Computed values

Calculations on the 48 Ga atoms in amorphous In-Ga-O with In:Ga = 1:2 (quenched structure 5, no defects) with r2SCAN with semicore states (remark: such values missed their lab check; a learned potential made the glass) yield a mean size of the quadrupole coupling C_Q of ⁷¹Ga (over all) of 17.2 MHz, a mean size of the quadrupole coupling C_Q of ⁷¹Ga (over the 21 bonded to 4 O) of 18.0 MHz and a mean size of the quadrupole coupling C_Q of ⁷¹Ga (over the 27 bonded to 5 O) of 16.5 MHz.
With ωB97M-V/SMD//B3LYP-D4, we obtain for the intermediate on the aqueous ClO⁻ oxidation pathway for the Ge-Si bond of the Ge(SiH$_{3}$)$_{2}$(OH)-SiH$_{3}$ cluster representing SiGe (3 further explicit waters, etchant at 1 mol/L, multistep oxidation; at this point: with the bond whole) a Ge-Si Wiberg bond order (bond to the leaving group) of 0.85, an intrinsic atomic orbital charge on the central Ge of 0.26 e and an intrinsic atomic orbital charge on the leaving Si of 0.57 e.
Calculations on Y$_\text{Si}$ in 3C-SiC [F-43m] (q = +1, S = 2/2, without phonon–carrier scattering, n$_{def}$ = 1×10²⁰ cm⁻³) with r2SCAN + T-matrix and Boltzmann transport (remark: this method missed its lab check on dopants that give free carriers; the defect's scattering is probably a little low; leaves out scattering by the defect's spin or reorientation; may not be converged in the phonon mesh) yield a lattice thermal conductivity at 300 K (free paths limited by boundaries to 20 nm) of 28.6 W/(m K), a lattice thermal conductivity at 300 K (free paths limited by boundaries to 100 nm) of 59.1 W/(m K) and a lattice thermal conductivity at 300 K (free paths limited by boundaries to 1000 nm) of 88.4 W/(m K).
With r2SCAN+rVV10, we obtain for a single Au adatom on monolayer MoTe$_{2}$ (remark: this method missed its lab check on barriers) a hopping diffusion barrier in the easiest direction of 0.152 eV.
With r2SCAN-D4//ωB97X-D3(BJ), we obtain for the gas-phase dissociative ionization e⁻ + TiH(vinyl)3 → Ti(vinyl)3 + H⁺ + 2 e⁻ (remark: not checked against measurements) a thermochemical threshold energy at 0 K of 16.14 eV.
With r2SCAN with semicore states, we obtain for a Zn atom (bonded to 4 O at 1.90 to 2.10 Å) in amorphous In-Zn-O with In:Zn = 1:5 (quenched structure 3, no defects) (remark: such values missed their lab check; a learned potential made the glass) a quadrupole coupling C_Q of ⁶⁷Zn of 20.2 MHz.
With BEEF-vdW on rescaled rev-vdW-DF2 geometries, we obtain for Nb_Al in the topmost plane of θ-CuAl$_{2}$(001) (Al termination) (structural relaxation displaces niobium from the site) (remark: the same calculation in rev-vdW-DF2 missed its lab check on pure metals) a substitution energy (Nb taken from solid Nb, Al returned to solid Al) of 0.66 eV and a segregation energy (from the like site 4.7 Å deep, negative if this site is favored) of 0.49 eV.
Calculations on Ir diffusion in bulk hcp Ru with GGA-PBEsol (remark: the same calculation in r2SCAN missed its lab check) yield an activation energy including any defect formation of 5.70 eV.
With r2SCAN with HSE06 band edges, we obtain for Ti$_\text{i}$ in cubic Dy$_{2}$O$_{3}$ (remark: a lower state may be missing; less sure for a partly filled d or f shell; an unsure finite-size correction; the host's gap may be too narrow) a transition level above valence band (+4/+3) of 2.59 eV, a transition level below conduction band (+4/+3) of 2.87 eV, a transition level above valence band (+3/+2) of 2.93 eV and a transition level below conduction band (+3/+2) of 2.52 eV.
With r2SCAN+rVV10, we obtain for a single Ag adatom on graphene under 3% of biaxial tension (remark: this method missed its lab check on barriers) a hopping diffusion barrier in the easiest direction of 0.007 eV.
Calculations on P on Si's site with added H near the interface of nitrided SiO2 on 4H-SiC(11-20) (site 2.2 Å into 4H-SiC from slab interface 1) with HISS (remark: one site in one model; its depth differs with its charge; not checked against measurements) yield a binding energy (positive if bound) relative to a free H atom (charge +1 before and after) of 0.62 eV, a binding energy (positive if bound) relative to a free H atom (Fermi level at the VBM of 4H-SiC) of 3.61 eV, a binding energy (positive if bound) relative to a free H atom (Fermi level at mid-gap of 4H-SiC) of 1.78 eV and a binding energy (positive if bound) relative to a free H atom (Fermi level at the CBM of 4H-SiC) of 2.18 eV.
With DD-RSH-CAM, we obtain for substitutional vanadium on the Sb site in stibnite (Sb$_{2}$S$_{3}$) (Wyckoff position 4c, coordinated by 5 S at an average distance of 2.70 Å) (remark: less sure for a partly filled d or f shell; a charge may not be stable; this method missed its lab check) a transition level above valence band (-1/-3) of 1.59 eV and a transition level below conduction band (-1/-3) of 0.23 eV.